Simulation summary

1. RuAl2BaO6 (P21/m): PBEsol avg. NN distance at the Ru site (4 neighbors) 1.879 Å